DFT-LDA gives Ga2SnTe (I-42d, No. 122) an elastic shear modulus of 25 GPa and a Young's modulus E of 65 GPa.
r²SCAN gives CdSb2O6 (P-31m, No. 162) an elastic shear modulus of 54 GPa and a Young's modulus E of 143 GPa.
r²SCAN predicts that ordered ZnTe0.875S0.125 (F-43m, No. 216) has an elastic shear modulus of 26 GPa and a Young's modulus E of 67 GPa.
r²SCAN predicts that NdNiSi2 (Cmcm, No. 63) has an elastic shear modulus of 74 GPa and a Young's modulus E of 185 GPa.
r²SCAN gives Y5Sn4 (Cmce, No. 64) an elastic shear modulus of 29 GPa and a Young's modulus E of 75 GPa.
r²SCAN predicts that Pt3Bi2Se2 (C2/m, No. 12) has an elastic shear modulus of 15 GPa and a Young's modulus E of 41 GPa.
r²SCAN gives PrCu4Al8 (I4/mmm) an elastic shear modulus of 73 GPa and a Young's modulus E of 179 GPa.
r²SCAN predicts that trirutile NiSb2O6 has an elastic shear modulus of 102 GPa and a Young's modulus E of 263 GPa.